Simulation summary

At the transition-state theory on RPBE//r2SCAN+rVV10 level, the reaction Ta-O-H* + SiCl4 → Ta-O-SiCl3* + HCl (next cycle's ligand exchange; following O-H* + TaCl5 → O-TaCl4* + HCl and then O-TaCl4* + H2O → O-TaCl3(OH)* + HCl and then O-TaCl3(OH)* + H2O → O-TaCl2(OH)2* + HCl and then O-TaCl2(OH)2* + H2O → O-TaCl(OH)3* + HCl and then O-TaCl(OH)3* + H2O → O-Ta(OH)4* + HCl; the grafted Ta is bonded to one O and one OH of the surface) on hydroxylated α-cristobalite SiO2(101) (single silanols, 4.9 OH/nm²) (slab area 1.63 nm² per cell) (remark: r2SCAN+rVV10 missed its lab check on barriers) shows a lg(r/s⁻¹) per vacant site for reaction from the gas phase at 100 °C and 1 Torr of -15.1, a lg(r/s⁻¹) per vacant site for reaction from the gas phase at 200 °C and 1 Torr of -11.7, a lg(r/s⁻¹) per vacant site for reaction from the gas phase at 300 °C and 1 Torr of -9.4 and a lg(r/s⁻¹) per vacant site for reaction from the gas phase at 400 °C and 1 Torr of -7.8.
According to transition-state theory on rev-vdW-DF2//r2SCAN+rVV10, the etch step (*N)SiF3 + HF(g) → *NH + SiF4(g) (HF breaking the last Si-N back bond; once the site has reacted with 2 HF) on amorphous Si3N4 with 4.3 NH2 and 4.3 NH per nm² (at the Si that starts bonded to F at 1.58, F at 1.58, F at 1.58 and N at 1.67 Å, whose 1.67 Å bond breaks, 1.16 nm² cell) (remark: r2SCAN+rVV10 missed its lab check on barriers; a higher saddle may lie on the way; its edge-sharing tetrahedra may be unusually reactive; one patch of a glass that a learned potential made; one site of one small amorphous model; the surface is metastable, as it has a lower form) has a log10 of the rate of passage through the TS in s⁻¹ per free site from the gas-phase reactant at 1 Torr and 250 °C of -2.4, a log10 of the rate of passage through the TS in s⁻¹ per free site from the gas-phase reactant at 1 Torr and 600 °C of -0.5, a log10(k/s⁻¹) for barrier crossing from the adsorbed state at 25 °C of -9.0, a log10(k/s⁻¹) for barrier crossing from the adsorbed state at 250 °C of 0.3 and a log10(k/s⁻¹) for barrier crossing from the adsorbed state at 600 °C of 5.2.
According to transition-state theory on HSE06-D3(BJ)//r2SCAN+rVV10 with a ωB97M-V cluster correction, the etch step (*Si)2(*SiH)Si• + HCl(g) → (*Si)2(*SiH)SiCl + H(g) (the dangling bond taking Cl from HCl) on (2×1)-reconstructed Si(100) surface with each dimer atom capped by a single H (supercell cross-section 1.18 nm²) (remark: r2SCAN+rVV10 missed its lab check on barriers; semilocal DFT tends to lower or remove radicals' barriers) has a log10 of the rate of passage through the TS in s⁻¹ per free site from the gas-phase reactant at 1 Torr and 25 °C of -8.0, a log10 of the rate of passage through the TS in s⁻¹ per free site from the gas-phase reactant at 1 Torr and 250 °C of -2.8, a log10 of the rate of passage through the TS in s⁻¹ per free site from the gas-phase reactant at 1 Torr and 600 °C of 0.1, a log10(k/s⁻¹) for barrier crossing from the adsorbed state at 25 °C of -1.6 and a log10(k/s⁻¹) for barrier crossing from the adsorbed state at 250 °C of 4.7.
At the transition-state theory on r2SCAN+rVV10 level, the reaction Sb(CH3)3(g) → Sb(CH3)2* + CH3* (dissociative adsorption) at the two atoms of one dimer (bare As and bare As) on adsorbate-free GaAs(001)-β2(2×4) (upper dimer, 2.55 nm² supercell) (remark: this method missed its lab check on barriers; a higher saddle may lie on the way) shows a log rate (base 10, s⁻¹ per free site) with the gas at 1 Torr as the initial state, at 400 °C of -13.5, a log rate (base 10, s⁻¹ per free site) with the gas at 1 Torr as the initial state, at 550 °C of -10.8 and a log rate (base 10, s⁻¹ per free site) with the gas at 1 Torr as the initial state, at 700 °C of -8.8.
According to transition-state theory on r2SCAN+rVV10, the reaction Ge-H* + AlCl3 → Ge-Cl* + AlHCl2 (ligand's swap with surface hydrogen) on Ge(100)-2×1 with both atoms of every dimer capped by a single H (periodic surface cell, 1.28 nm²) (remark: not checked against measurements; the products lie above the transition state) has a log rate (base 10, s⁻¹ per free site) with the gas at 1 Torr as the initial state, at 100 °C of 1.1, a log rate (base 10, s⁻¹ per free site) with the gas at 1 Torr as the initial state, at 200 °C of 1.1, a log rate (base 10, s⁻¹ per free site) with the gas at 1 Torr as the initial state, at 300 °C of 1.2, a log rate (base 10, s⁻¹ per free site) with the gas at 1 Torr as the initial state, at 400 °C of 1.3, a log10(k/s⁻¹) from the adsorbed state at 100 °C of 1.5 and a log10(k/s⁻¹) from the adsorbed state at 200 °C of 3.9.
At the transition-state theory on ωB97M-V//r2SCAN+rVV10 level, the ligand transfer F* + BCl3 → Cl* + BFCl2, which hands Cl to a top Mg atom (originally bonded to 5 F; already with 1 Cl in place of as many F) on (110)-oriented MgF2 surface (1.58 nm^2 surface supercell) (remark: r2SCAN+rVV10 missed its lab check on barriers; a lower path may exist; the products lie above the transition state) shows a lg(r/s⁻¹) per free surface site at 250 °C, starting from the gas at a pressure of 1 Torr of 1.0, a lg(r/s⁻¹) per free surface site at 350 °C, starting from the gas at a pressure of 1 Torr of 1.0, a log10(k/s⁻¹) from the adsorbed state at 150 °C of 0.8, a log10(k/s⁻¹) from the adsorbed state at 250 °C of 3.1 and a log10(k/s⁻¹) from the adsorbed state at 350 °C of 4.7.
According to transition-state theory on RPBE//r2SCAN+rVV10, the reaction O-H* + InCp → O-In* + CpH (first ligand exchange) on hydroxylated α-Al2O3(0001) surface bearing 15.3 bridging OH per nm² (slab area 1.37 nm² per cell) (remark: r2SCAN+rVV10 missed its lab check on barriers) has a lg(r/s⁻¹) per vacant site for reaction from the gas phase at 100 °C and 1 Torr of -21.8, a lg(r/s⁻¹) per vacant site for reaction from the gas phase at 200 °C and 1 Torr of -16.9, a lg(r/s⁻¹) per vacant site for reaction from the gas phase at 300 °C and 1 Torr of -13.6 and a lg(r/s⁻¹) per vacant site for reaction from the gas phase at 400 °C and 1 Torr of -11.3.
According to transition-state theory on RPBE//r2SCAN+rVV10, the etch step *TiF + HF(g) → *TiF-F + H (on 1 O), where F is shared with Ti (HF splitting its H-F bond) on anatase TiO2(101) fluorinated to 5.2 terminal plus 5.2 bridging F per nm² (at a site with one Ti that starts bonded to O at 1.86, O at 1.93, O at 1.93, O at 1.96, O at 2.00 and F at 1.98 Å, 1.16 nm² cell) (remark: not checked against measurements) has a log10 of the rate of passage through the TS in s⁻¹ per free site from the gas-phase reactant at 1 Torr and 25 °C of -33.3, a log10 of the rate of passage through the TS in s⁻¹ per free site from the gas-phase reactant at 1 Torr and 250 °C of -18.0 and a log10 of the rate of passage through the TS in s⁻¹ per free site from the gas-phase reactant at 1 Torr and 600 °C of -9.9.
At the transition-state theory on RPBE//r2SCAN+rVV10 level, the reaction H2S(g) → SH* + H* (dissociative adsorption; SH goes to the In atom and H to the As atom) at two bonded surface atoms (bare In and bare As) on clean InAs (110) (periodic surface cell, 1.57 nm²) (remark: r2SCAN+rVV10 missed its lab check on barriers) shows a log rate (base 10, s⁻¹ per free site) with the gas at 1 Torr as the initial state, at 400 °C of -2.7, a log rate (base 10, s⁻¹ per free site) with the gas at 1 Torr as the initial state, at 550 °C of -1.7, a log rate (base 10, s⁻¹ per free site) with the gas at 1 Torr as the initial state, at 700 °C of -1.0 and a log10(k/s⁻¹) from the adsorbed state at 400 °C of 6.2.
According to transition-state theory on HSE06-D3(BJ)//r2SCAN+rVV10, the etch step (*GeH)(*Si)2Si(OH) + HBr(g) → (*GeH)(*Si)2SiBr + H2O(g) (HBr replacing OH) on dimerized Si0.5Ge0.5(100) with OH at the Si end and H at the Ge end of each dimer, on alternating sides of the row (initial coordination shell of Si: O at 1.66 Å, two Si at 2.35 and 2.36 Å, Ge at 2.47 Å, rupture of the 1.66 Å bond, supercell area 1.22 nm²) (remark: r2SCAN+rVV10 missed its lab check on barriers; one random arrangement of the alloy) has a log10 of the rate of passage through the TS in s⁻¹ per free site from the gas-phase reactant at 1 Torr and 25 °C of -2.4, a log10 of the rate of passage through the TS in s⁻¹ per free site from the gas-phase reactant at 1 Torr and 250 °C of -0.4, a log10 of the rate of passage through the TS in s⁻¹ per free site from the gas-phase reactant at 1 Torr and 600 °C of 0.8, a log10(k/s⁻¹) for barrier crossing from the adsorbed state at 25 °C of 0.4, a log10(k/s⁻¹) for barrier crossing from the adsorbed state at 250 °C of 5.6 and a log10(k/s⁻¹) for barrier crossing from the adsorbed state at 600 °C of 8.4.
According to transition-state theory on RPBE//r2SCAN+rVV10, the reaction NH2(g) + H* → NH3(g) (abstraction by a radical) at a surface C atom on H-terminated diamond(001)-(2×1) (periodic surface cell, 1.01 nm²) (remark: r2SCAN+rVV10 missed its lab check on barriers) has a log rate (base 10, s⁻¹ per free site) with the gas at 1 Torr as the initial state, at 700 °C of 2.4, a log rate (base 10, s⁻¹ per free site) with the gas at 1 Torr as the initial state, at 900 °C of 2.7 and a log rate (base 10, s⁻¹ per free site) with the gas at 1 Torr as the initial state, at 1100 °C of 3.0.
At the transition-state theory on rev-vdW-DF2//r2SCAN+rVV10 level, the reaction H2O(g) → OH* + H* (dissociative adsorption; OH goes to the Ge atom and H to the Sn atom) at the two atoms of one dimer (bare Ge and bare Sn) on bare Ge(001)-2×1 surface (periodic surface cell, 2.56 nm²) (remark: r2SCAN+rVV10 missed its lab check on barriers) shows a log rate (base 10, s⁻¹ per free site) with the gas at 1 Torr as the initial state, at 300 °C of -3.3, a log rate (base 10, s⁻¹ per free site) with the gas at 1 Torr as the initial state, at 400 °C of -2.5, a log rate (base 10, s⁻¹ per free site) with the gas at 1 Torr as the initial state, at 500 °C of -1.8, a log10(k/s⁻¹) from the adsorbed state at 300 °C of 2.9, a log10(k/s⁻¹) from the adsorbed state at 400 °C of 4.3 and a log10(k/s⁻¹) from the adsorbed state at 500 °C of 5.3.
At the transition-state theory on HSE06-D3(BJ)//r2SCAN+rVV10 level, the etch step (*C)3Si• + CH3F(g) → (*C)3SiF + CH3(g) (the dangling bond taking F from CH3F) on 4H-SiC(0001), with one H on each top Si atom (0.98 nm² cell) (remark: this method missed its lab check on barriers; a barrierless path may exist; on the hexagonally stacked one of this polytype's two terraces; semilocal DFT tends to lower or remove radicals' barriers) shows a log10 of the rate of passage through the TS in s⁻¹ per free site from the gas-phase reactant at 1 Torr and 25 °C of -6.6, a log10 of the rate of passage through the TS in s⁻¹ per free site from the gas-phase reactant at 1 Torr and 250 °C of -2.1, a log10 of the rate of passage through the TS in s⁻¹ per free site from the gas-phase reactant at 1 Torr and 600 °C of 0.5 and a log10(k/s⁻¹) for barrier crossing from the adsorbed state at 25 °C of 0.5.